cubic Cu (Fm3̄m), substitutional Ti-Cl pair (both on Cu sites), 108-site supercell, 2.35 Å apart, on lattice sites 2.53 Å apart, sharing 4 host neighbours by RPBE on rescaled r2SCAN geometries (remark: the same calculation in r2SCAN missed its lab check on indium's pairs in Cu and Ag) -> binding energy Eb (positive values indicate an attractive interaction) 0.249 eV